Computed values

Formula, Space group, Case, Functional, Result
SrPtGe3, I4mm, +1.2% uniaxial strain along [001], PET-MAD-S 1.6 (machine-learned potential), lowest optical phonon frequency at Γ (imaginary shown as negative) 84.65 1/cm
Y2InCu3O6, C2/m, at 4 GPa, HSE06, theoretical smallest direct gap 3.340 eV